Computed values

We ran DFT (r2SCAN) on a germanium substitutional on tin in SnCu3 (space group P6_3/mmc, hexagonal) (1 in 6) and found that its substitution energy E_sub is 0.12 eV.